First-principles data

## grain boundary diffusion of Mn along the Σ5 (210)[001] symmetric tilt grain boundary in fcc Ir
RPBE results
remark: the same calculation in r2SCAN missed its lab check
activation energy for migration of the Mn–vacancy pair on Ir sites along [001]: 1.34 eV
activation energy for migration of the Mn–vacancy pair on Ir sites along [1-20]: 1.56 eV
migration activation energy Em of interstitial(cy) Mn parallel to [001]: 1.24 eV
migration activation energy Em of interstitial(cy) Mn parallel to [1-20]: 1.70 eV